{"formula": "SrAs₂", "sg": "Pnma", "xc": "r2SCAN+rVV10", "imaginary part of the dielectric constant due to interband transitions at 3 eV": 11, "imaginary part of the dielectric constant due to interband transitions at 5 eV": 11}
{"formula": "Sr2LaYSe4", "sg": "P2/m", "xc": "r2SCAN+rVV10", "electronic DOS at the Fermi energy [per eV per atom]": 0.40}
{"formula": "SrPtGe", "sg": "P-6m2", "xc": "r²SCAN", "perceptual lightness L*": 82, "a* (CIELAB colour)": -5, "CIELAB b*": 3, "CIE 1976 a,b chroma": 6}
{"formula": "Zr3Rh2PdIn2Al", "sg": "Amm2", "xc": "r²SCAN", "volume [Å3/atom]": 18.5}